Relaxed structures from a DFT study of Cl on O's site in amorphous Ga-Zn oxide (Ga:Zn = 5:1)

They can include metastable forms and reference structures, such as a clean host or a free molecule. Learned potentials proposed many of the starting structures, and made any amorphous part.

A periodic cell (ClGa60O101Zn12, charge +1), relaxed in r2SCAN:
174
Lattice="12.8622 0 0 0 12.8622 0 0 0 12.8622" pbc="T T T"
Ga 4.389 1.581 0.023
O 2.651 2.172 0.145
O 12.245 6.557 0.124
O 9.584 8.34 0.074
O 10.524 1.149 0.307
O 2.092 5.677 0.408
O 6.67 8.326 0.445
O 7.746 1.111 0.486
Ga 2.527 9.873 0.507
O 7.993 5.613 0.568
O 4.928 5.942 0.6
O 1.094 8.704 0.82
Ga 8.194 7.366 0.885
O 3.862 8.69 1.022
Ga 9.875 10.001 0.959
O 5.735 11.076 1.01
O 0.466 0.271 1.081
O 2.817 11.514 1.278
O 10.514 4.676 1.363
O 0.343 3.891 1.526
Ga 3.498 5.496 1.614
Ga 11.607 0.572 1.669
Ga 12.203 5.455 1.665
O 4.574 1.005 1.827
Ga 6.653 9.689 1.762
O 8.34 10.482 1.855
Ga 7.361 1.728 2.152
Zn 4.536 11.962 2.239
Zn 12.766 8.466 2.309
O 10.967 9.287 2.276
O 10.78 12.013 2.391
Ga 1.624 12.423 2.41
O 6.114 3.05 2.526
Ga 10.277 3.269 2.498
O 3.251 3.816 2.466
O 8.494 3.133 2.723
O 8.384 7.832 2.658
Ga 1.468 3.201 2.763
Ga 4.446 2.463 2.93
O 0.574 10.963 2.876
O 11.394 1.901 2.97
O 12.657 6.603 3.02
Zn 4.021 8.285 2.96
O 3.155 6.528 3.094
Zn 8.979 11.848 3.141
O 1.762 1.463 3.24
O 5.873 5.811 3.234
O 5.901 8.829 3.221
O 7.626 0.331 3.327
Ga 7.163 4.362 3.491
Ga 11.704 10.854 3.611
Ga 9.655 8.762 3.689
Ga 6.898 7.357 3.92
O 5.293 11.693 4.066
O 2.557 12.041 4.069
O 3.189 9.482 4.217
O 1.125 4.267 4.295
O 12.758 9.141 4.274
O 9.969 10.5 4.332
O 8.054 5.754 4.412
Ga 1.509 10.188 4.384
Ga 2.187 5.808 4.464
Cl 10.458 4.174 4.585
O 4.225 1.904 4.724
O 10.584 7.508 4.724
Ga 2.725 0.843 4.759
Ga 6.724 12.537 4.803
Zn 11.315 1.261 4.884
Ga 5.135 5.482 4.949
Ga 12.438 7.354 4.923
O 12.118 12.303 4.979
O 6.103 3.923 5.053
O 8.175 8.298 5.17
Ga 4.396 10.512 5.154
O 1.44 7.216 5.287
Ga 12.539 4.196 5.444
Ga 9.18 6.622 5.491
O 9.647 0.647 5.617
O 5.664 7.077 5.598
O 3.469 5.143 5.667
O 7.803 11.332 5.69
Ga 5.529 2.53 6.044
Zn 9.864 11.622 6.022
O 6.582 0.991 6.124
O 12.457 2.523 6.132
O 12.325 5.79 6.184
Ga 7.363 9.633 6.204
O 1.244 10.602 6.243
O 1.769 0.831 6.317
O 5.55 9.54 6.251
Ga 0.497 12.315 6.318
Ga 8.378 1.331 6.736
O 3.807 11.447 6.679
O 8.082 3.106 6.843
O 9.794 5.824 7.018
O 3.063 8.594 7.016
Ga 1.488 7.615 7.121
Ga 4.809 7.901 7.059
O 12.503 8.072 7.089
O 10.634 10.3 7.156
Ga 1.02 2.229 7.266
Ga 3.447 4.899 7.544
O 4.784 3.279 7.555
Ga 9.093 4.25 7.727
Ga 11.413 6.667 7.703
Zn 12.467 10.062 7.664
Ga 2.562 10.277 7.671
O 2.107 3.604 7.888
O 7.89 9.088 7.888
O 12.776 12.153 8.015
O 4.723 6.171 8.106
Ga 4.942 11.713 8.14
O 2.013 6.219 8.192
O 8.85 0.5 8.337
Ga 9.624 9.453 8.369
O 4.554 0.504 8.738
O 1.171 9.454 8.746
O 6.59 11.201 8.69
O 10.245 3.266 8.813
O 10.146 7.731 8.849
O 5.115 8.579 8.844
O 0.714 1.762 9.005
O 8.172 5.252 9.024
Ga 4.9 2.253 9.103
O 12.158 5.777 9.142
O 3.557 10.857 9.195
Ga 9.848 1.565 9.432
Ga 6.685 9.444 9.416
Zn 8.054 12.089 9.624
Ga 0.122 0.017 9.713
Ga 1.892 3.006 9.737
Ga 1.051 6.037 9.736
O 6.585 2.499 9.829
Ga 5.355 6.854 9.796
Ga 8.772 6.87 9.766
O 9.456 10.556 9.838
Ga 7.039 4.267 10.055
Zn 11.134 4.535 10.062
O 7.218 7.742 10.153
Zn 3.427 0.111 10.31
O 11.338 0.852 10.309
O 3.5 2.381 10.278
Ga 3.955 9.479 10.452
O 12.568 11.145 10.492
Ga 0.74 9.472 10.571
O 1.401 4.503 10.665
O 5.745 5.315 10.724
O 1.623 0.035 10.922
O 1.136 7.495 10.876
O 8.862 1.302 11.002
O 5.616 10.105 11.01
Ga 10.895 10.604 10.969
O 4.281 7.704 11.123
O 9.864 6.195 11.208
O 11.755 8.939 11.236
O 2.392 9.867 11.493
O 7.631 11.973 11.543
O 7.975 3.845 11.644
Ga 7.268 2.089 11.716
O 10.733 3.719 11.683
O 4.718 0.083 11.821
Ga 11.382 2.027 11.795
O 0.286 2.348 11.912
Ga 10.964 7.495 12.006
Ga 5.942 11.562 12.109
Ga 9.039 0.023 12.438
Ga 1.365 0.975 12.465
O 5.717 2.786 12.53
Ga 9.396 4.747 12.524
O 10.191 11.308 12.544
Zn 1.414 3.886 12.601
Zn 6.207 4.726 12.705
Ga 1.183 7.143 12.684
Ga 4.987 7.679 12.829

A periodic cell (ClGa60O101Zn12, charge +1), relaxed in HSE06:
174
Lattice="12.8622 0 0 0 12.8622 0 0 0 12.8622" pbc="T T T"
Ga 4.388 1.581 0.027
O 2.651 2.171 0.117
O 12.239 6.563 0.122
O 9.589 8.337 0.084
O 10.536 1.128 0.297
O 2.098 5.682 0.388
O 6.675 8.319 0.449
O 7.769 1.131 0.499
Ga 2.529 9.863 0.511
O 8.007 5.62 0.558
O 4.929 5.943 0.607
O 1.103 8.692 0.821
Ga 8.2 7.365 0.891
O 3.871 8.692 1.023
Ga 9.868 9.996 0.96
O 5.751 11.076 1.006
O 0.472 0.269 1.092
O 10.52 4.66 1.349
O 2.816 11.492 1.297
O 0.357 3.913 1.534
Ga 3.489 5.497 1.603
Ga 11.609 0.572 1.669
Ga 12.195 5.456 1.656
O 4.551 1.01 1.827
Ga 6.651 9.68 1.758
O 8.341 10.458 1.869
Ga 7.381 1.728 2.169
Zn 4.546 11.964 2.232
Zn 12.76 8.471 2.304
O 10.964 9.296 2.276
O 10.786 12.017 2.397
Ga 1.625 12.412 2.413
Ga 10.275 3.276 2.503
O 3.256 3.815 2.453
O 6.125 3.028 2.558
O 8.499 3.136 2.746
O 8.396 7.816 2.664
Ga 1.476 3.212 2.763
Ga 4.446 2.465 2.927
O 0.572 10.961 2.89
O 11.378 1.899 2.964
O 12.629 6.607 3.009
Zn 4.021 8.289 2.966
O 3.154 6.526 3.081
Zn 8.983 11.835 3.137
O 1.759 1.476 3.236
O 5.909 8.81 3.211
O 7.629 0.319 3.328
O 5.885 5.801 3.26
Ga 7.167 4.352 3.516
Ga 11.704 10.861 3.615
Ga 9.661 8.761 3.686
Ga 6.909 7.35 3.919
O 5.284 11.699 4.079
O 2.543 12.055 4.075
O 3.187 9.495 4.221
O 1.139 4.276 4.295
O 12.765 9.132 4.27
O 9.978 10.495 4.333
O 8.06 5.747 4.424
Ga 1.504 10.186 4.391
Ga 2.213 5.803 4.461
Cl 10.479 4.197 4.569
Ga 2.71 0.858 4.748
O 4.214 1.91 4.718
O 10.583 7.517 4.731
Ga 6.727 12.53 4.802
Zn 11.311 1.258 4.887
Ga 12.437 7.342 4.896
Ga 5.165 5.481 4.978
O 12.127 12.305 4.984
O 6.115 3.918 5.074
O 8.174 8.294 5.168
Ga 4.387 10.522 5.166
O 1.436 7.195 5.274
Ga 12.552 4.207 5.435
Ga 9.182 6.627 5.49
O 9.65 0.64 5.632
O 5.679 7.074 5.621
O 3.488 5.148 5.667
O 7.797 11.317 5.679
Ga 5.517 2.518 6.034
Zn 9.856 11.608 6.022
O 6.588 0.995 6.108
O 12.462 2.542 6.128
O 12.317 5.798 6.171
O 5.541 9.533 6.242
Ga 7.352 9.622 6.197
O 1.244 10.602 6.245
O 1.76 0.842 6.306
Ga 0.506 12.314 6.319
Ga 8.379 1.334 6.734
O 3.8 11.429 6.7
O 8.107 3.105 6.833
O 9.797 5.828 7.016
O 3.049 8.576 7.024
Ga 1.484 7.587 7.099
Ga 4.802 7.898 7.062
O 12.517 8.065 7.099
O 10.633 10.309 7.181
Ga 1.014 2.229 7.264
O 4.785 3.26 7.548
Ga 3.448 4.895 7.541
Ga 9.098 4.255 7.72
Ga 11.415 6.672 7.698
Zn 12.471 10.06 7.656
Ga 2.554 10.256 7.682
O 2.114 3.599 7.872
O 7.89 9.099 7.882
O 12.789 12.165 8.015
O 4.711 6.164 8.114
O 2.004 6.206 8.184
Ga 4.924 11.698 8.163
O 8.832 0.517 8.346
Ga 9.618 9.455 8.374
O 6.576 11.187 8.688
O 4.564 0.492 8.757
O 10.245 3.263 8.799
O 10.137 7.732 8.839
O 5.115 8.566 8.839
O 1.16 9.476 8.761
O 0.719 1.774 9.003
O 8.181 5.244 9.025
Ga 4.911 2.244 9.095
O 12.155 5.784 9.137
O 3.554 10.83 9.2
Ga 9.842 1.571 9.431
Ga 6.677 9.433 9.404
Zn 8.042 12.082 9.611
Ga 0.115 0.024 9.711
Ga 1.903 3.016 9.715
Ga 1.045 6.041 9.732
O 6.582 2.506 9.837
Ga 5.354 6.854 9.795
Ga 8.774 6.866 9.759
O 9.453 10.554 9.844
Zn 11.142 4.517 10.039
Ga 7.042 4.268 10.054
O 7.22 7.737 10.133
Zn 3.419 0.148 10.328
O 11.339 0.874 10.296
O 3.504 2.385 10.254
Ga 3.957 9.479 10.468
O 12.555 11.156 10.504
O 1.393 4.498 10.647
Ga 0.735 9.487 10.575
O 5.753 5.319 10.718
O 1.607 0.052 10.923
O 1.127 7.494 10.872
O 8.878 1.329 11.013
O 5.619 10.107 11.008
Ga 10.889 10.607 10.975
O 4.297 7.711 11.127
O 9.862 6.21 11.206
O 11.752 8.947 11.241
O 2.388 9.858 11.502
O 7.61 12.027 11.532
O 7.968 3.854 11.646
Ga 7.277 2.098 11.726
O 10.721 3.722 11.667
O 4.704 0.076 11.838
Ga 11.365 2.032 11.792
O 0.262 2.351 11.946
Ga 10.963 7.501 12.004
Ga 5.939 11.565 12.104
Ga 9.037 0.036 12.434
Ga 1.348 0.984 12.469
O 5.722 2.777 12.537
Ga 9.398 4.756 12.508
O 10.159 11.301 12.541
Zn 1.415 3.885 12.591
Zn 6.207 4.729 12.696
Ga 1.176 7.142 12.676
Ga 4.992 7.676 12.836

A periodic cell (ClGa60O101Zn12, charge -1), relaxed in r2SCAN:
174
Lattice="12.8622 0 0 0 12.8622 0 0 0 12.8622" pbc="T T T"
Ga 4.358 1.588 0.102
O 9.627 8.37 0.076
O 10.563 1.083 0.206
O 2.596 2.136 0.162
O 2.177 5.716 0.305
O 6.698 8.38 0.399
O 8.006 5.649 0.548
Ga 2.522 9.9 0.468
O 7.817 1.153 0.585
O 5.009 6.01 0.648
O 1.077 8.738 0.723
Ga 8.217 7.399 0.864
O 0.421 0.253 0.988
O 3.826 8.69 0.997
Ga 9.9 10.049 1.005
O 5.677 11.052 1.049
O 2.805 11.542 1.231
O 0.462 3.876 1.349
O 10.566 4.674 1.282
Ga 12.256 5.408 1.523
Ga 11.561 0.536 1.629
Ga 3.531 5.512 1.562
Ga 6.668 9.688 1.782
O 8.322 10.537 1.837
O 4.585 1.026 1.87
Zn 12.749 8.505 2.2
O 10.758 11.897 2.241
Ga 7.652 1.85 2.266
O 3.42 3.784 2.309
O 10.964 9.292 2.316
Zn 4.511 11.993 2.274
Ga 1.608 12.469 2.353
Ga 1.645 3.156 2.542
O 8.387 7.891 2.612
O 6.319 3.059 2.705
O 8.739 3.289 2.775
Ga 10.59 3.509 2.811
O 12.687 6.631 2.821
O 0.575 10.995 2.832
Zn 4.038 8.269 2.947
O 11.205 1.718 2.968
Ga 4.625 2.482 2.997
O 1.727 1.423 3.123
O 3.216 6.491 3.091
Zn 9.001 11.869 3.135
O 5.885 8.793 3.188
O 7.745 0.403 3.411
O 6.074 5.834 3.358
Ga 7.396 4.423 3.602
Ga 11.696 10.83 3.554
Ga 9.548 8.805 3.802
Ga 7.026 7.418 3.98
O 2.596 12.059 4.024
O 1.256 4.181 4.087
O 5.344 11.715 4.073
O 0.001 9.082 4.191
O 3.199 9.49 4.194
Ga 1.525 10.222 4.319
O 9.975 10.57 4.332
Ga 2.26 5.681 4.436
O 8.392 5.819 4.362
Ga 12.263 4.04 4.548
Ga 2.745 0.911 4.677
O 4.207 1.97 4.698
Ga 12.429 7.273 4.681
O 10.591 7.649 4.756
Ga 6.735 12.619 4.82
Zn 11.27 1.21 4.887
O 12.11 12.252 4.923
Ga 5.252 5.515 5.018
O 8.073 8.594 5.017
Ga 4.363 10.576 5.133
O 6.336 4.042 5.237
Ga 9.932 5.993 5.279
O 1.323 6.946 5.311
O 11.801 5.583 5.434
Cl 9.573 3.404 5.566
O 3.565 5.144 5.667
O 5.724 7.126 5.668
O 9.698 0.574 5.818
O 12.441 2.617 5.786
O 7.759 11.437 5.805
Zn 9.857 11.555 6.058
O 1.705 0.889 6.204
O 6.609 1.043 6.153
Ga 7.28 9.713 6.19
O 1.213 10.591 6.185
Ga 0.505 12.335 6.247
O 5.463 9.607 6.293
Ga 6.059 2.802 6.504
O 3.73 11.482 6.662
Ga 8.361 1.2 6.881
Ga 0.897 2.371 7.024
O 2.994 8.556 6.959
O 9.808 5.853 7.15
Ga 1.443 7.536 7.068
Ga 4.772 7.924 7.062
O 12.456 7.895 7.085
O 10.599 10.194 7.169
O 7.692 2.885 7.538
Ga 3.449 4.878 7.543
Zn 12.439 10.031 7.596
Ga 2.511 10.254 7.618
O 4.815 3.376 7.737
Ga 9.037 4.197 7.707
O 2.096 3.576 7.792
Ga 11.231 6.805 7.889
O 7.793 9.119 7.883
O 12.74 12.113 7.928
O 4.688 6.198 8.117
Ga 4.871 11.727 8.123
O 1.993 6.176 8.159
O 8.844 0.372 8.446
Ga 9.508 9.476 8.39
O 1.113 9.437 8.683
O 6.505 11.226 8.735
O 4.511 0.508 8.769
O 0.557 1.797 8.781
O 10.18 3.213 8.809
O 5.033 8.598 8.858
O 10.043 7.798 8.999
O 8.137 5.213 9.053
O 12.119 5.779 9.134
Ga 4.799 2.251 9.22
O 3.492 10.84 9.155
Ga 6.611 9.455 9.409
Ga 9.78 1.543 9.482
Ga 0.053 0.036 9.593
Ga 1.75 2.952 9.606
Ga 1.024 6.043 9.698
Zn 7.955 12.078 9.732
Ga 5.322 6.828 9.807
Ga 8.681 6.825 9.83
O 9.373 10.555 9.866
O 6.445 2.439 10.029
Zn 11.091 4.494 10.004
Ga 7.018 4.188 10.07
O 7.135 7.737 10.147
Zn 3.38 0.08 10.323
O 11.304 0.832 10.275
O 3.324 2.347 10.282
Ga 3.914 9.46 10.416
O 12.514 11.146 10.409
Ga 0.704 9.493 10.517
O 1.393 4.49 10.565
O 5.741 5.287 10.728
O 1.545 0.046 10.815
O 1.168 7.518 10.798
Ga 10.86 10.593 10.941
O 8.789 1.288 11.033
O 5.547 10.114 11.028
O 4.26 7.693 11.133
O 9.834 6.183 11.221
O 11.751 8.934 11.188
O 2.361 9.891 11.446
O 10.707 3.684 11.625
O 7.553 11.996 11.638
O 0.313 2.355 11.735
O 7.959 3.832 11.689
Ga 11.404 2.02 11.752
Ga 7.231 2.09 11.84
O 4.653 0.096 11.857
Ga 10.958 7.492 11.975
Ga 5.863 11.556 12.159
Ga 1.321 0.968 12.386
Ga 9.031 0.023 12.461
Zn 1.48 3.892 12.464
O 10.147 11.285 12.5
Ga 9.42 4.716 12.569
Ga 1.22 7.165 12.61
O 5.688 2.811 12.668
Zn 6.245 4.761 12.729
O 12.298 6.53 12.848
Ga 5.013 7.728 12.823

A periodic cell (ClGa60O101Zn12, charge -1), relaxed in HSE06:
174
Lattice="12.8622 0 0 0 12.8622 0 0 0 12.8622" pbc="T T T"
Ga 4.361 1.588 0.097
O 2.603 2.131 0.131
O 9.63 8.371 0.087
O 10.57 1.063 0.202
O 2.178 5.721 0.292
O 6.698 8.368 0.401
O 8.015 5.656 0.54
Ga 2.524 9.89 0.473
O 7.833 1.17 0.589
O 4.999 6.004 0.649
O 1.085 8.728 0.728
Ga 8.222 7.399 0.868
O 0.424 0.242 0.997
O 3.834 8.69 0.999
Ga 9.893 10.046 1.01
O 5.691 11.052 1.037
O 10.566 4.655 1.272
O 2.804 11.521 1.255
O 0.474 3.897 1.359
Ga 12.244 5.404 1.524
Ga 11.563 0.532 1.629
Ga 3.517 5.51 1.556
Ga 6.662 9.68 1.772
O 8.318 10.516 1.846
O 4.582 1.032 1.862
Zn 12.745 8.513 2.2
O 10.755 11.903 2.248
Ga 7.65 1.849 2.273
O 3.413 3.783 2.301
O 10.961 9.303 2.318
Zn 4.526 11.997 2.262
Ga 1.606 12.457 2.361
Ga 1.641 3.162 2.552
O 8.401 7.876 2.615
O 6.319 3.054 2.716
O 8.735 3.281 2.793
Ga 10.584 3.502 2.807
O 12.668 6.634 2.813
O 0.566 10.992 2.845
O 11.213 1.72 2.961
Ga 4.62 2.484 2.988
Zn 4.034 8.272 2.955
O 1.728 1.425 3.112
O 3.212 6.485 3.086
Zn 8.992 11.855 3.132
O 5.891 8.78 3.175
O 7.734 0.393 3.404
O 6.086 5.833 3.374
Ga 7.4 4.419 3.616
Ga 11.691 10.837 3.555
Ga 9.551 8.801 3.805
Ga 7.037 7.415 3.972
O 2.567 12.065 4.04
O 1.257 4.185 4.091
O 5.324 11.727 4.085
O 0.007 9.073 4.189
O 3.194 9.502 4.197
Ga 1.517 10.223 4.328
O 9.978 10.565 4.332
Ga 2.269 5.676 4.436
O 8.399 5.811 4.372
Ga 12.263 4.042 4.552
Ga 2.732 0.92 4.668
O 4.191 1.971 4.679
Ga 12.427 7.266 4.661
O 10.592 7.649 4.761
Ga 6.729 12.62 4.818
Zn 11.274 1.211 4.887
O 12.112 12.251 4.934
Ga 5.268 5.52 5.03
O 8.068 8.595 5.009
Ga 4.352 10.584 5.144
O 6.341 4.043 5.241
Ga 9.936 5.996 5.284
O 1.316 6.929 5.304
O 11.799 5.587 5.423
Cl 9.589 3.408 5.57
O 3.576 5.151 5.663
O 5.727 7.124 5.684
O 9.697 0.576 5.821
O 12.446 2.624 5.789
O 7.75 11.429 5.789
O 6.62 1.051 6.141
Zn 9.853 11.551 6.053
O 1.698 0.897 6.195
Ga 7.271 9.708 6.181
O 1.211 10.59 6.192
Ga 0.514 12.333 6.25
O 5.457 9.601 6.282
Ga 6.076 2.805 6.503
O 3.724 11.464 6.683
Ga 8.365 1.202 6.876
Ga 0.898 2.371 7.024
O 2.982 8.542 6.967
Ga 1.44 7.512 7.056
Ga 4.765 7.922 7.063
O 12.466 7.889 7.103
O 9.824 5.845 7.152
O 10.6 10.21 7.191
O 7.705 2.886 7.523
Ga 3.456 4.877 7.535
Zn 12.444 10.036 7.592
Ga 2.504 10.236 7.629
O 4.825 3.366 7.727
Ga 9.047 4.195 7.705
O 2.109 3.575 7.774
Ga 11.236 6.806 7.896
O 7.798 9.135 7.874
O 12.76 12.124 7.934
O 4.678 6.195 8.124
Ga 4.854 11.716 8.144
O 1.987 6.165 8.158
O 8.833 0.384 8.45
Ga 9.508 9.478 8.393
O 1.105 9.453 8.7
O 6.493 11.214 8.73
O 4.522 0.502 8.782
O 0.567 1.813 8.781
O 10.183 3.201 8.795
O 5.03 8.589 8.854
O 10.036 7.798 8.988
O 8.151 5.205 9.056
O 12.12 5.784 9.141
Ga 4.819 2.246 9.209
O 3.489 10.819 9.161
Ga 6.604 9.445 9.392
Ga 9.78 1.542 9.48
Ga 0.053 0.045 9.596
Ga 1.773 2.965 9.581
Ga 1.025 6.043 9.7
Zn 7.95 12.064 9.716
Ga 5.323 6.829 9.805
Ga 8.684 6.823 9.825
O 9.379 10.554 9.869
O 6.454 2.451 10.026
Zn 11.111 4.464 9.98
Ga 7.025 4.195 10.076
O 7.138 7.733 10.121
Zn 3.374 0.121 10.337
O 11.31 0.853 10.267
O 3.339 2.355 10.256
Ga 3.918 9.462 10.428
O 12.508 11.155 10.425
Ga 0.702 9.505 10.524
O 1.385 4.48 10.553
O 5.752 5.295 10.724
O 1.536 0.068 10.817
O 1.158 7.513 10.802
O 8.808 1.31 11.042
O 5.554 10.117 11.021
Ga 10.858 10.597 10.951
O 4.276 7.7 11.134
O 9.827 6.203 11.226
O 11.749 8.941 11.195
O 2.361 9.881 11.456
O 10.696 3.688 11.61
O 7.539 12.04 11.623
O 7.957 3.841 11.692
Ga 11.383 2.025 11.756
Ga 7.243 2.098 11.841
O 0.285 2.357 11.78
O 4.645 0.091 11.866
Ga 10.956 7.499 11.978
Ga 5.864 11.559 12.148
Ga 1.305 0.975 12.394
Ga 9.028 0.033 12.457
Zn 1.479 3.887 12.461
O 10.121 11.279 12.502
Ga 9.423 4.727 12.557
Ga 1.207 7.162 12.61
O 5.694 2.803 12.659
Zn 6.245 4.762 12.726
Ga 5.012 7.719 12.829
O 12.287 6.537 12.857
